Crystal & Space group & Case & Theory & Remark & Result \\
\hline
Sc$_2$NiAl$_4$Ge$_2$ & I4/mmm & - & r²SCAN & - & heat of formation -0.63 eV per atom \\
Co$_3$Ni$_4$Ga$_5$ & P$\bar{3}$m1 & - & r²SCAN & - & density 8.90 g/cm^3; energy above the convex hull of competing phases 49 meV atom⁻¹; E$_{coh}$ per atom 4.18 eV per atom; DOS(E$_F$) 0.51 per eV per atom \\
magnetoplumbite-type CaAl$_{12}$O$_{19}$ & - & - & r²SCAN & - & mean atomic volume 9.1 Å³/atom \\
CaPt$_2$In$_7$ & I4/mmm & - & r²SCAN & - & magnetic moment 0.00 μB/atom \\
Bi$_3$Ge$_5$PoO$_{15}$(BO$_3$) & P1 & - & r2SCANh & - & computed band gap 4.35 eV \\
YSi$_4$ & P$\bar{3}$m1 & - & r²SCAN & - & mean atomic volume 20.7 Å³/atom \\
Cu$_5$O$_4$Cl & P2$_1$/m & - & r2SCAN+U+rVV10 & - & K$_0$ 103 GPa \\
TaTe2 & R3m & - & r2SCAN+D4 & - & heat of formation -0.41 eV per atom \\
ZnGa$_5$ZrN$_7$ & P2$_1$ & (001) surface plane & r²SCAN & - & CH$_4$ adsorption energy ΔE$_{ads}$ in the molecular state from r2SCAN -0.14 eV \\
Pt$_5$Ag$_4$B & Cm & - & r²SCAN & - & heat of formation -0.11 eV per atom \\
Ge2Ta4N3 & P-6m2 & - & r²SCAN & - & mean atomic volume 12.9 Å³/atom \\
CaMgMo$_6$Se$_8$ & P$\bar{1}$ & - & r²SCAN & - & mean atomic volume 21.8 Å³/atom \\
AgIrO2 & R-3m & - & r²SCAN & - & heat of formation -0.49 eV per atom \\
Ta$_3$Re$_3$N & Fd$\bar{3}$m & (100) surface plane & r²SCAN & - & workfunction 3.92 eV \\
Hf3CuBe5 & P-62m & (30-32) surface & r²SCAN & - & surface energy σ 2.29 J m-2 \\
W$_2$Ni$_{15}$AlSb$_2$ & R$\bar{3}$m & - & r²SCAN & - & heat of formation -0.09 eV per atom \\
GdSb18As5S36 & P1 & - & r2SCAN+rVV10 & - & heat of formation -0.36 eV per atom \\
ordered Cs$_{0.5}$Rb$_{0.5}$Hf$_2$Zr$_2$N$_5$ & P$\bar{3}$m1 & - & r²SCAN & - & mean atomic volume 18.3 Å³/atom \\
NaLi2Sb & Fm-3m & - & r²SCAN & - & heat of formation -0.70 eV per atom \\
MgZr4Pt4Au2Pb4Sn & I-4 & (100) surface & r2SCAN+rVV10 & - & surface energy σ 1.49 J m-2 \\
tetragonal Cd₂SiSeF₆ & I4̄2d & - & r²SCAN & - & mean atomic volume 15.3 Å³/atom \\
NiPt$_6$Al & P4/mmm & - & r²SCAN & - & maximum local magnetic moment 1.01 μB; magnetization 0.19 T; magnitude of the spin polarization at the Fermi level 35 %; energy by which FM order is favored over the best competing order 15 meV per magnetic atom \\
C-type Dy$_2$O$_3$ & - & - & LDA & - & average surface energy γ$_{avg}$ of the Wulff particle 1.19 J m-2; flatness of the minimum-surface-energy crystal shape 1; elongation of the Wulff shape 1; equilibrium morphology sphericity 0.85; ΔE$_f$ (5 nm particle) -3.782 eV per atom \\
Ti$_6$NiPd & Pm$\bar{3}$ & - & GGA-PBEsol & - & shear modulus 46 GPa; modulus of elasticity in tension 126 GPa \\
K$_2$Sn$_2$O$_3$ & Pmmn & - & r2SCAN+rVV10 & - & heat of formation -1.63 eV per atom \\
GdBi$_{31}$O$_{16}$Se$_{31}$S & P4mm & - & r2SCAN+rVV10 & - & density 8.19 g/cm^3; energy above the convex hull of competing phases 55 meV atom⁻¹; E$_{coh}$ per atom 3.49 eV per atom \\
La$_2$NdCuAl$_2$O$_9$ & P2/c & - & r²SCAN & 4f moments left out & magnetic moment 0.00 μB/atom \\
Ta$_3$AlSi$_5$ & C2 & (11$\bar{1}$) surface plane & GGA-PBEsol & - & surface energy σ 2.43 J m-2 \\
Ta$_2$TeO$_8$ & P2$_1$/c & - & r²SCAN & - & density 7.88 g/cm^3; energy above the convex hull of competing phases 1 meV atom⁻¹; E$_{coh}$ per atom 6.02 eV per atom \\
Nb$_{12}$Si$_{11}$B & Amm2 & (231) surface plane & GGA-PBEsol & - & surface energy σ 1.70 J m-2 \\
SrCa2GeI2 & C2/m & - & r2SCAN+rVV10 & - & shear modulus 13 GPa; modulus of elasticity in tension 34 GPa \\
Li$_3$Ta$_8$Ir$_8$Al$_3$Sn$_5$ & R3m & - & r²SCAN & - & mean atomic volume 17.4 Å³/atom \\